{"compound": "GaNiMn", "space_group": "I4mm, No. 107", "method": "DFT-r2SCAN", "crystallographic density Dx [g/cm³]": 7.78, "energy relative to competing phases [meV atom⁻¹]": 98, "E_coh [eV per atom]": 3.84, "total DOS at the Fermi energy [per eV per atom]": 0.28}
{"compound": "MoW2N5", "space_group": "Cm, No. 8", "method": "DFT-r2SCAN", "largest atomic magnetic moment [μB]": 1.19, "saturation magnetic polarisation Js [T]": 0.00, "energy of the lowest non-ferromagnetic order relative to the ferromagnetic state [meV per magnetic atom]": -169}
{"compound": "TaFe3Ru4", "space_group": "P-6m2", "method": "DFT-r2SCAN", "net magnetization [Bohr magnetons per atom]": 0.00}
{"compound": "Zn2BaS3", "space_group": "P4_2/mnm, No. 136", "method": "DFT-r2SCAN", "V/N [Å³/atom]": 22.5}
{"compound": "Ca3Ba6SiSb2N2", "space_group": "P-3m1, No. 164", "method": "r²SCAN+rVV10", "B0 [GPa]": 35}
{"compound": "Au2CSe", "space_group": "P-1, No. 2", "method": "r²SCAN+rVV10", "formation energy per atom [eV per atom]": 0.01}
{"compound": "NbRh2NaO6", "space_group": "P-31m, No. 162", "method": "DFT-r2SCAN", "V/N [Å³/atom]": 14.3}
{"compound": "cristobalite-type BPO4", "space_group": "I-4", "method": "G₀W₀@r²SCAN, before the exciton", "calculated G₀W₀ quasiparticle gap (excitonic effects neglected) [eV]": 11.40}
{"compound": "HgSe2S4", "space_group": "C2", "method": "DFT-HSE06", "calculated smallest direct band-gap energy Eg,dir [eV]": 2.62, "calculated band gap including spin-orbit coupling [eV]": 2.26}
{"compound": "BiCa4SbTe", "space_group": "I2_12_12_1, No. 24", "method": "optB86b-vdW", "calculated energy gap [eV]": 1.16}
{"compound": "Nb2Fe2Lu2Sr3As2N6S", "space_group": "I4/mmm, No. 139", "method": "DFT-r2SCAN", "formation energy per atom [eV per atom]": -1.36}
{"compound": "TiSbTe4", "space_group": "P2_1/m, No. 11", "method": "r²SCAN+rVV10", "crystallographic density Dx [g/cm³]": 6.26, "energy relative to competing phases [meV atom⁻¹]": 44, "E_coh [eV per atom]": 3.38, "total DOS at the Fermi energy [per eV per atom]": 0.38}